Formula; System; Functional; Remark; Ω_cell × rms electron–dopant matrix element M_kk′ for k and k′ 0.58 Å⁻¹ apart at 0.04 eV from the band edge [eV Å³]
Si (Fd-3m) with Pb on 0.781% of the Si sites (3.9×10²⁰ cm⁻³); periodic array of neutral dopants, at the undoped r2SCAN lattice, no spin-orbit coupling; TASK on r²SCAN geometries; not checked against measurements; 37